Calculated properties

Within r2SCAN+rVV10, the etch step (*NH)Si(CH3)3 + HCl(g) → *NH2 + SiCl(CH3)3(g) (HCl breaking the last Si-N back bond) on hydroxylated α-cristobalite SiO₂(101) (4.9 OH/nm², single silanols) (1.63 nm² surface cell) is found to have a length of the new N-H bond in the product of 1.02 Å.